Computed values

We ran HSE on CrV2ScN [P4/mmm] (remark: doubtful: the cells may be in different spin or electronic states, so their differences needn't come from the stated change) and found that its volume is 12 Å³ per atom.
When Ti2GeC [R3m] is calculated with HSE, the volume is 13 Å³ per atom.
We ran evGW0@PBEsol on CaPbF6 (calcium hexafluoroplumbate) [Fm-3m] (pressurized to 8 GPa) and found that its calculated band gap is 8.5 eV.
When Ba3PtO4 [I4/mmm] (ε_biax = -0.5% in the (001) plane) is calculated with DD-r2SCANH, the calculated band gap is 3.6 eV.
We ran SevenNet-0 (machine-learned potential) on K2NaNbSe4 [I-42m] and found that its polycrystalline shear modulus in the Voigt-Reuss-Hill approximation is 2.78 GPa, its modulus of elasticity (Hill average) is 7.78 GPa, its C11 is 25.75 GPa, its C12 is 5.06 GPa, its C13 is 5.81 GPa and its C33 is 29.17 GPa.
When RbNaMgO2 [C2/c] is calculated with GGA-PBEsol (remark: doubtful), the reciprocal of the direction-averaged inverse hole effective mass is 5.614 m0.
We ran SOGGA on Y2NiZn [Fm-3m] and found that its enthalpy of formation is -0.3 eV atom⁻¹.
We ran MACE-MPA-0 (machine-learned potential) on In2STe2 [I4_1md] and found that its volume is 42 Å³ per atom.
When RbK4AuP2 [R-3m] is calculated with MS1 (remark: doubtful), the reciprocal of the direction-averaged inverse hole effective mass is 1.125 m0.
When Ta3RuCN3 [Pm] is calculated with optPBE-vdW, the density of electronic states g(E) within roughly 0.2 eV on either side of the Fermi level is 0.225 states/eV per atom.
We ran r²SCAN on BaSrAg2Ga6 [Amm2] and found that its volume is 22 Å³ per atom.
When Pd2Pt2Al [C2/m] is calculated with HSE, the enthalpy of formation is -0.6 eV atom⁻¹.